Simulation summary

SG4 gives YRu2P2 [I4/mmm, No. 139] a lowest optical phonon at the zone centre (negative if imaginary) of 117.1 cm⁻¹.
MACE-MPA-0 (machine-learned potential) gives YPd2Sn [Fm-3m] a lowest optical phonon at the zone centre (negative if imaginary) of 65.40 cm⁻¹.
r2SCAN meta-GGA gives β-platinum(IV) oxide ([001] axis strained uniaxially by -1.5%) a lowest optical phonon at the zone centre (negative if imaginary) of 176.6 cm⁻¹.
MACE-MPA-0 (machine-learned potential) gives wurtz-stannite AgCd2GaS4 a lowest optical phonon at the zone centre (negative if imaginary) of 39.47 cm⁻¹.
HSE06 hybrid DFT predicts that Rb2NbCl3F [Immm] has a lowest optical phonon at the zone centre (negative if imaginary) of 18.06 cm⁻¹.
SevenNet-l3i5 (machine-learned potential) gives CuHg2GaSe4 [I-4, No. 82] a lowest optical phonon at the zone centre (negative if imaginary) of 31.25 cm⁻¹.
PET-OMat-S (machine-learned potential) predicts that Ca2PdCu [Fm-3m] has a lowest optical phonon at the zone centre (negative if imaginary) of 62.64 cm⁻¹.
DFT (PBEsol) gives Y3Pd2Zn [P4/mmm, No. 123] a lowest optical phonon at the zone centre (negative if imaginary) of 63.05 cm⁻¹, a resistivity from phonons at 300 K (in the basal plane) of 21.64 μΩ cm, a resistivity from phonons at 300 K (along c) of 50.75 μΩ cm, an electron-phonon coupling constant λ of 0.439 and an electrons' mean free path at 300 K of 5.268 nm.